DFT results

A neutral tin vacancy defect (v_Sn) (site 1 of 5) in Sn₅Ge₁₁ (space group P1, triclinic) (48-atom cell, Ge-rich) was studied in DFT-HSE06 (remark: doubtful: it includes the strain energy of another functional's geometry), where its E_f equals 0.76 eV. Within N12, neutral interstitial lithium (Liᵢ) in europium dichloride (space group Pnma, orthorhombic) (24-atom cell, Eu-rich) (remark: doubtful: it includes the strain energy of another functional's geometry) is found to have an E_f of 2.00 eV. Within MACE-MPA-0 (machine-learned potential), a neutral zirconium vacancy defect (v_Zr) (4-fold site) in Zr₃SiO₈ (space group I-42m, tetragonal) (24-atom cell, from the pure elements) is found to have an E_f of 14.65 eV. Within DFT (LDA), a neutral Te-on-Zn antisite (site 7 of 7) in Zn7S2Te5 (space group R3m) (42-atom cell, from the pure elements) (remark: doubtful: it includes the strain energy of another functional's geometry) is found to have an E_f of 1.62 eV. Neutral antisite zirconium on the gallium sublattice (Zr_Ga) in ScZrRuGa (space group P4mm, tetragonal) (32-atom cell, from the pure elements) was studied in SevenNet-0 (machine-learned potential), where its E_f equals 1.42 eV. Within r2SCAN+SOC, a neutral Ir vacancy in Sc2IrPt (space group Cmmm) (32-atom cell, from the pure elements) (remark: doubtful: it includes the strain energy of another functional's geometry) is found to have an E_f of 1.61 eV. The neutral tin self-interstitial (Snᵢ) in CdSnSe₂ (space group P-1, triclinic) (24-atom cell, from the pure elements) was studied in DFT-PBEsol, where its E_f equals 2.34 eV. A neutral tin vacancy defect (v_Sn) (site 2 of 2) in CaSn₄Se₅ (space group Immm, orthorhombic) (30-atom cell, from the pure elements) was studied in MACE-MPA-0 (machine-learned potential), where its E_f equals 0.51 eV.